With RPBE on r2SCAN geometries, we obtain for Zn on Ru's site at the top of the slip by 1/3[-12-10] on (10-10) in Ru (P63/mmc) (remark: not checked against measurements) a ΔE_seg (site adjacent to the fault plane, nearest position, negative = segregation favored) of -0.369 eV and a segregation energy at the lowest-energy site near the fault (negative = bound) of -0.501 eV.
Calculations on Co on Ta's site at the stacking fault on (0001) in TaSi2 (P6222) (with a shift of 1/6[2-1-10]) with RPBE on r2SCAN geometries (remark: not checked against measurements; the guest's magnetic state differs between sites; this method finds another magnetic state) yield a ΔE_seg (site adjacent to the fault plane, nearest position, negative = segregation favored) of 0.454 eV and a segregation energy at the lowest-energy site near the fault (negative = bound) of -0.169 eV.